When Ba₂NF (space group Pmmn, orthorhombic) is calculated with r²SCAN, the volume per atom is 22.9 Å³ per atom.